* rock-salt magnesium selenide, +0.75% [110] uniaxial strain: r2SCAN (remark: without LO-TO splitting) highest optical phonon frequency at Γ 187 cm⁻¹
* trigonal CdHgSSe in P3m1: PBEsol bulk elastic modulus 55 GPa
* Au3CuSn4 in P2/m, +3% uniaxial strain along [001]: LDA density of states within about 0.2 eV of the Fermi energy 0.347 states/eV per atom
* beta1-trinickel silicide: PBEsol average vF 1.680 10⁵ m/s
* cubic Ba2HfZrO6 in Fm-3m, P = 3 GPa: PBEsol me* 0.46 m_e
* Zr4Nb2C3N3 in P-3m1: PET-OMat-S (machine-learned potential) volume per atom 12.1 A^3/atom
* body-centered tetragonal tin in I4/mmm: r2SCAN density of states within about 0.2 eV of the Fermi energy 0.500 states/eV per atom, average vF 16.20 10⁵ m/s, stiffness matrix element C11 58.68 GPa, stiffness matrix element C12 48.97 GPa, stiffness matrix element C13 49.96 GPa, stiffness matrix element C33 45.88 GPa
* tetragonal CuCrTe2 in P-4m2, +1% [100] uniaxial strain: SevenNet-0 (machine-learned potential) volume per atom 28.0 A^3/atom
* tetragonal MnFe2Al in I4/mmm: rVV10 (remark: doubtful: the gap is so narrow that the bands may be crossed or inverted) calculated band gap 0.09 eV
* triclinic InGaAl2Sb4 in P1, P1 chemical order, 54% hetero-pairs: PET-OMAD-S+D3(BJ) (machine-learned potential) speed of sound (longitudinal, polycrystalline) 4.081 km s⁻¹, polycrystalline transverse sound velocity 2.226 km s⁻¹, ΘD (elastic) 239.9 K
* tetragonal HfTiS4 in P-4m2: HSE06 calculated minimum direct band gap 1.167 eV
* hexagonal SiGe in P-6m2, -0.8% [11-20] uniaxial strain: GFN1-xTB (tight binding) volume per atom 22.9 A^3/atom
* La5YO9 in P3m1, +2.4% biaxial strain in the (0001) plane: MACE-MPA-0+D3(BJ) (machine-learned potential) volume per atom 15.9 A^3/atom
* trigonal In4Ga4S3Se5 in P3m1: LDA volume per atom 24.8 A^3/atom
* orthorhombic H3AlS3 in P212121: LDA (remark: doubtful: it includes the strain energy of another functional's geometry) heat of formation -0.59 eV atom⁻¹
* monoclinic Na6ZnSn2 in C2/m, -2.4% (010) biaxial strain: PBEsol density of states within about 0.2 eV of the Fermi energy 0.089 states/eV per atom
* orthorhombic Ce2ZrO6 in Immm, +1% (100) biaxial strain: PBE total energy per atom referenced to zero strain 2.146 meV atom⁻¹, average in-plane stress (tensile positive) 2.919 GPa
* trigonal In2AlP2As in P3m1, -1.5% (0001) biaxial strain: r2SCAN me* 0.10 m_e
* cubic K2AuInCl6 in Fm-3m: PET-OMat-S (machine-learned potential) heat of formation -1.36 eV atom⁻¹
* ZrSSe, two-dimensional crystal, lattice parameters set to SnSSe values: PBEsol+SOC calculated minimum direct band gap 0.590 eV
* rhombohedral Cs2Sc2SO3 in R-3m: PBE heat of formation -2.43 eV atom⁻¹
* trigonal Ti2Se3Te in P3m1, +1% (0001) biaxial strain: LDA (remark: doubtful: it includes the strain energy of another functional's geometry) total energy per atom referenced to zero strain 5.183 meV atom⁻¹
* trigonal GeSi5 in P3m1, -1% [0001] uniaxial strain: Tersoff (force field) total energy per atom referenced to zero strain 1.073 meV atom⁻¹, applied uniaxial stress (σ > 0 for tension) -1.676 GPa
* rhombohedral LiInHf2O6 in R3, uniaxial [0001] strain of +2%, laterally clamped: PBE0@PBE calculated band gap 6.43 eV